r2SCAN+rVV10 gives the reaction Hf(NMe2)4 → Hf(NMe2)3* + NMe2* (Hf(NMe2)4 = tetrakis(dimethylamido)hafnium) at a full inhibitor layer of acetylacetone (enol) (bound by Hacac → C5H7O2* + ½ H2; 2.7 per nm²) on bare tungsten(110) (simulation cell cross-section 1.48 nm²) (remark: an unconfirmed saddle; the inhibitors move aside, over an unknown barrier) a transition-state Bader charge of the reacting W atom of 0.56 e, a transition-state Bader charge of the reacting Hf atom of 2.47 e and a transition-state Bader charge of the reacting N atom of -1.14 e.